First-principles data

At the r2SCAN+rVV10 level, a lone Os ad-atom on Au(100) shows a shortest distance to an Au atom at the transition state of the lowest-barrier hop of 2.53 Å, an adatom z coordinate at the saddle point of the easiest hop, with the clean surface's topmost atom at z = 0 of 1.88 Å, a q_Bader at the saddle point of the easiest hop of 0.26 e and a magnitude of the adatom's Hirshfeld magnetic moment (spin only) at the easiest hop's transition state of 3.22 μ_B.